Simulation summary

gas-phase reaction Ir(hfac)(cod) + NH3 → Ir(NH2)(cod) + Hhfac, cod: 1,5-cyclooctadiene, hfac: hexafluoroacetylacetonato by r2SCAN-D4//PBE0-D3(BJ) (remark: not checked against measurements; a species has a lower, rearranged form) => reaction enthalpy at 298 K 197.1 kJ/mol
two-atom system of uncharged He and N in free space, most stable electronic state found by scalar-relativistic r2SCAN => highest occupied orbital energy (1.2 Å apart) -6.02 eV, highest occupied orbital energy (1.3 Å apart) -5.55 eV, highest occupied orbital energy (1.4 Å apart) -6.34 eV, highest occupied orbital energy (1.5 Å apart) -6.98 eV, highest occupied orbital energy (1.6 Å apart) -7.47 eV, highest occupied orbital energy (1.8 Å apart) -8.13 eV
Si-terminated C49-TiSi<sub>2</sub>(021) slab (cell edges a < c < b) with adsorbed CH<sub>3</sub> by rev-vdW-DF2 => zero-point energy change on adsorption 0.15 eV, net Bader charge on the adsorbate -0.67 e, work function change on adsorption (one adsorbate per 1.36 nm²) -0.25 eV, highest harmonic wavenumber of the adsorbate 3028 cm-1
bare Mo(110), one impact of a neutral 25 eV H atom, incident along the normal, aimed at a point 0.1 Å from the highest Mo atom, on a line that passes 0.10 Å from Mo at the top and 1.47 Å from Mo 2.1 Å below the top, slab at 0 K, at the moment of the greatest force on the projectile by r2SCAN (remark: not checked against measurements; one trajectory, not a mean; leaves out the loss to the electrons, which may be larger) => potential energy (relative to the slab at rest and the projectile far away) 24.62 eV
CoAl [Pm-3m], free-standing 0.42 nm thick (100) film, 3 atomic layers, both faces Al-terminated by PBEsol => density of states at the Fermi level 0.562 states/(eV atom)
amorphous Ga-Zn mixed oxide with a molar Ga-to-Zn ratio of 2:1, Ga atom (bonded to 4 O; 3.14 Å from the defect) at an O vacancy holding two H (charge +2; as one H on metal and a hydroxyl; the missing O was bonded to 3 Ga; nearest metals Ga at 1.6 Å, Ga at 2.0 Å, Ga at 2.7 Å, Ga at 3.4 Å and Ga at 3.4 Å) by HSE06 on r2SCAN geometries (remark: such values missed their lab check; a learned potential made the glass; includes a lasting rearrangement of the glass) => quadrupole coupling C_Q of ⁷¹Ga 15.6 MHz
amorphous InGaZnO_x (In/Ga/Zn molar ratio 4/2/3), O atom (bonded to 3 In and 1 Zn; 3.28 Å from the defect) at an O vacancy holding two H (charge +2; as one H on metal and a hydroxyl; the missing O was bonded to 4 In; nearest metals In at 2.1 Å, In at 2.3 Å, In at 2.6 Å, In at 2.6 Å and In at 3.3 Å) by HSE06 on r2SCAN geometries (remark: such values missed their lab check; a learned potential made the glass) => quadrupole coupling C_Q of ¹⁷O -2.97 MHz
single V adatom on a free-standing pristine 1T-HfSe<sub>2</sub> monolayer by RPBE on r2SCAN+rVV10 geometries (remark: not checked against measurements) => barrier to pass through the sheet from where it lands 1.93 eV
coincidence interface of Ir(111) with N-terminated wurtzite AlN(000-1), commensurate 4:3 interface supercell, rotated 30°, AlN strained 1%/1% by r2SCAN (remark: an idealized interface) => shortest Ir-Al distance across the interface 3.00 Å, shortest Ir-N distance across the interface 2.09 Å
H-Si(110) surface with each top Si atom singly terminated, etch step (*Si)(*SiH)2SiH + HF(g) + H2O(g) → (*Si)(*SiH)2SiF + H2(g) + H2O(g) (HF replacing H, with H2O as the proton's relay), periodic slab with a lateral area of 1.25 nm² by transition-state theory on HSE06-D3(BJ)//r2SCAN+rVV10 with a CCSD(T) cluster correction (remark: r2SCAN+rVV10 missed its lab check on barriers) => log10 of the rate constant of crossing the barrier in s⁻¹ (from the adsorbed state, 25 °C) -15.6, log10 of the rate constant of crossing the barrier in s⁻¹ (from the adsorbed state, 250 °C) -4.7, log10 of the rate constant of crossing the barrier in s⁻¹ (from the adsorbed state, 600 °C) 1.0
MoSi2 [I4/mmm], Se on Si's site at the stacking fault on (110), with a shift of 1/4[1-11] by r2SCAN => Bader charge of Se (on the site nearest the fault plane) -0.69 e, distance from Se to its nearest atom (on the site nearest the fault plane) 2.557 Å, Bader charge of Se (far from the fault) -0.66 e, distance from Se to its nearest atom (far from the fault) 2.598 Å, relaxation volume (far from the fault) 4.5 Å³
4H-silicon carbide [P6<sub>3</sub>mc], Cl<sub>C</sub>-H<sub>i</sub> complex, 4H phase, q = 0, C lattice site with 4 C–Si distances of 1.88–1.90 Å by r2SCAN (remark: such values missed their lab check) => initial-state C 1s binding-energy shift from the perfect crystal (one atom 1.9 Å from the defect's centre, the lower in value of 2 sorts there) 0.01 eV, initial-state C 1s binding-energy shift from the perfect crystal (mean over 2 atoms 1.9 Å from the defect's centre, the higher in value of 2 sorts there) 0.09 eV, initial-state C 1s binding-energy shift from the perfect crystal (one atom 3.6 Å from the defect's centre, the lower in value of 2 sorts there) -0.14 eV, initial-state C 1s binding-energy shift from the perfect crystal (mean over 2 atoms 3.6 Å from the defect's centre, the higher in value of 2 sorts there) -0.07 eV, initial-state C 1s binding-energy shift from the perfect crystal (mean over 4 atoms 3.7 Å from the defect's centre) 0.40 eV, initial-state C 1s binding-energy shift from the perfect crystal (one atom 4.8 Å from the defect's centre) 0.42 eV
gamma′-Ni3Al [Pm-3m] by rev-vdW-DF2 => harmonic enthalpy of formation at 298 K -0.436 eV/atom
an O vacancy with added 2 H near the interface of amorphous Al2O3 on amorphous InGaZnO4, 1.5 Å into the amorphous InGaZnO4 from interface 1 by HSE06 (remark: one site in one model) => net spin moment (charge state +2) 0.00 μB
gas-phase reaction Hf(CH<sub>3</sub>O)<sub>4</sub> + HCl → Hf(CH<sub>3</sub>O)<sub>3</sub>Cl + CH<sub>3</sub>OH by PBE0-D3(BJ)//ωB97X-D3(BJ) (remark: the same calculation in ωB97M-V missed its lab check on transition metals' reaction enthalpies) => reaction enthalpy at 298 K -40.4 kJ/mol
Mg at the coincidence interface of Mo(001) with TiN(001), substituting for Mo 1.8 Å from the interface plane, one solute atom per 0.79 nm², matched at 8:9 surface cells, rotated by 45°, TiN strained by -0.7% and -0.7% by r2SCAN (remark: not checked against measurements; an idealized interface, with no sites tried inside the TiN) => segregation energy from a substitutional site in bulk Mo (negative if bound) -0.78 eV
amorphous Ga-Zn mixed oxide with a molar Ga-to-Zn ratio of 1:5, Zn atom (bonded to 4 O; 3.93 Å from the defect) at interstitial H (charge -1; as a hydroxyl; nearest metals Zn at 2.5 Å, Zn at 2.5 Å, Zn at 2.6 Å, Zn at 2.6 Å and Zn at 3.1 Å) by r2SCAN (remark: not checked against measurements; a learned potential made the glass; metals trap two of the electrons, and in HSE06 such forms are almost never as stable as charge +1; includes a lasting rearrangement of the glass; without the cell's charged background, about 0.2 eV higher per unit of positive charge; with the core hole its sign may differ) => initial-state Zn 1s binding-energy shift (relative to its element's mean in the defect-free film) 0.07 eV, initial-state Zn 1s binding-energy shift (relative to the same atom without the defect) 0.11 eV
amorphous Al<sub>2</sub>O<sub>3</sub> with 7.2 OH per 100 Å² of surface, reaction C4H12NSi* + H2O → C4H13NOSi + H* at a full inhibitor layer of bis(dimethylamino)dimethylsilane (bound by SiMe2(NMe2)2 + H* → SiC4H12N* + C2H7N; 1.8 per nm²), surface cell area 1.11 nm², p = 10 Pa by transition-state theory on HSE06-D3(BJ)//r2SCAN+rVV10 (remark: r2SCAN+rVV10 missed its lab check on layers' densities and losses; a higher saddle may lie on the way; one patch of a glass that a learned potential made; the slab has a lower form; with estimated vibrations) => log10 of the rate constant of the reaction from the adsorbed state in s⁻¹ (250 °C) -5.5
MgO [Fm-3m], B on O's site, charge +3, B relaxed off the site, like an interstitial beside a vacancy, no free-carrier scattering, 1e20 defects/cm³ by PBEsol (partly with r2SCAN force constants) + T-matrix and Boltzmann transport (remark: the same calculation in r2SCAN missed its lab check on dopants that give free carriers; the defect's scattering is probably a little low) => mean phonon-defect scattering rate from the force-constant change alone (2 THz) 10 ns⁻¹, mean phonon-defect scattering rate from the force-constant change alone (3 THz) 49 ns⁻¹, mean phonon-defect scattering rate from the force-constant change alone (4 THz) 180 ns⁻¹, mean phonon-defect scattering rate from the force-constant change alone (6 THz) 230 ns⁻¹, mean phonon-defect scattering rate from the force-constant change alone (8 THz) 230 ns⁻¹, mean phonon-defect scattering rate from the force-constant change alone (12 THz) 280 ns⁻¹
monoclinic hafnium oxide [P2<sub>1</sub>/c], Si<sub>Hf</sub>, defect charge of -2 by r2SCAN => distance from Si to O (the 7th nearest O) 2.79 Å, stretching force constant between Si and O (the 7th nearest O) 0.4 eV/Å²
the gas-phase dissociative ionization e⁻ + RhOF2 → RhOF⁺ + F + 2 e⁻ by r2SCAN-D4//ωB97X-D3(BJ) (remark: not checked against measurements) => thermochemical threshold energy at 0 K 13.87 eV
gas-phase ion-pair formation e⁻ + OsMe → Os⁺ + CH3⁻ + e⁻ by B2GP-PLYP-D3(BJ)//ωB97X-D3(BJ) (remark: not checked against measurements) => thermochemical threshold energy at 0 K 10.93 eV
ruthenium [P6<sub>3</sub>/mmc] by RPBE on rescaled r2SCAN geometries (remark: not checked against measurements) => bulk ballistic conductance per area at 300 K (along [1-210]) 1.43 ×10¹⁵ S/m²
two-atom system of uncharged Te and Ba in free space, different orbitals for different spins, lowest state found by scalar-relativistic r2SCAN => net number of unpaired spins (1 Å apart) 2, net number of unpaired spins (1.1 Å apart) 2, net number of unpaired spins (1.2 Å apart) 2, net number of unpaired spins (1.3 Å apart) 2, net number of unpaired spins (1.4 Å apart) 2, net number of unpaired spins (1.5 Å apart) 2